Calculated properties

Task: estimate the PET-OMat-S (machine-learned potential) result for 8H-ZnS (under biaxial strain of +1.2% in the (0001) plane).
Answer: E_strain 2.649 meV atom⁻¹ and average of the two in-plane principal stresses (tension taken as positive) 1.721 GPa